{"compound": "AgH4NS4W", "space_group": "I-4, No. 82", "method": "HSE06+BSE", "binding energy E_bind of the lowest momentum-direct exciton [eV]": 0.894, "energy of the first bright exciton [eV]": 2.176, "threshold energy for strong absorption (10 per micrometer) [eV]": 2.199}
{"compound": "thortveitite-type O7Sc2Si2", "system": "P = 5 GPa", "lab value": "O7Sc2Si2 (C2/m) at ambient pressure: refractive index 1.754 (at 589 nm, least principal value)", "method": "HSE06+BSE", "binding energy E_bind of the lowest momentum-direct exciton [eV]": 1.139, "energy of the first bright exciton [eV]": 6.004, "refractive index at λ = 589 nm from the Bethe–Salpeter equation": 1.877}
{"compound": "Kr", "space_group": "Fm-3m, No. 225", "lab value": "Kr (solid, Fm-3m): exciton binding energy 1.5 eV (single crystal, n=1 Frenkel exciton), refractive index 1.367 (at 589 nm, 67 K)", "method": "HSE06+BSE", "binding energy E_bind of the lowest momentum-direct exciton [eV]": 2.014, "energy of the first bright exciton [eV]": 6.635, "refractive index at λ = 589 nm from the Bethe–Salpeter equation": 1.478}
{"compound": "C7H8S", "space_group": "P2_1, No. 4", "system": "P = 4 GPa", "method": "HSE06+BSE", "binding energy E_bind of the lowest momentum-direct exciton [eV]": 0.723, "refractive index at λ = 589 nm from the Bethe–Salpeter equation": 2.000}
{"compound": "perovskite CaH3Rb", "method": "G0W0+BSE", "binding energy E_bind of the lowest momentum-direct exciton [eV]": 0.667, "energy of the first bright exciton [eV]": 5.261, "refractive index at λ = 589 nm from the Bethe–Salpeter equation": 1.816}
{"compound": "Mg4SnSiO8", "space_group": "P3m1", "method": "HSE06+BSE", "binding energy E_bind of the lowest momentum-direct exciton [eV]": 0.997, "energy of the first bright exciton [eV]": 4.068, "threshold energy for strong absorption (10 per micrometer) [eV]": 3.912, "reflectance at 589 nm [%]": 8.299, "589 nm refractive index": 1.809}
{"compound": "RbAlSe2O8", "space_group": "P-3m1", "system": "at 8 GPa", "method": "HSE06+BSE", "binding energy E_bind of the lowest momentum-direct exciton [eV]": 1.796, "reflectance at 589 nm [%]": 6.914, "589 nm refractive index": 1.714}
{"compound": "CH3N3O2Se", "space_group": "P-1, No. 2", "system": "P = 8 GPa", "method": "HSE06+BSE", "binding energy E_bind of the lowest momentum-direct exciton [eV]": 2.429, "energy of the first bright exciton [eV]": 3.687}
{"compound": "GeS4Si", "space_group": "I-4, No. 82", "system": "biaxially strained by -2% in the (100) plane", "method": "HSE06+BSE", "binding energy E_bind of the lowest momentum-direct exciton [eV]": 0.491, "energy of the first bright exciton [eV]": 3.391, "refractive index at λ = 589 nm from the Bethe–Salpeter equation": 2.518}
{"compound": "COTe", "space_group": "R3m, No. 160", "system": "P = 2 GPa", "method": "HSE06+BSE", "binding energy E_bind of the lowest momentum-direct exciton [eV]": 1.650, "energy of the first bright exciton [eV]": 2.063}
{"compound": "C2N4Sn", "space_group": "Pn-3m, No. 224", "method": "HSE06+BSE", "binding energy E_bind of the lowest momentum-direct exciton [eV]": 1.775, "energy of the first bright exciton [eV]": 4.011, "refractive index at λ = 589 nm from the Bethe–Salpeter equation": 1.733}
{"compound": "AuO6ScSr2", "space_group": "Fm-3m, No. 225", "system": "P = 6 GPa", "method": "HSE06+BSE", "binding energy E_bind of the lowest momentum-direct exciton [eV]": 0.895}